First-principles data

Si5C4Sn [R3m], at 20 GPa by revTPSS → computed band gap 0.00 eV